{"compound": "Al3 Cu2 Ge5 V2", "space_group": "Cmcm", "method": "PBE", "net magnetization [μ_B/atom]": 0.00}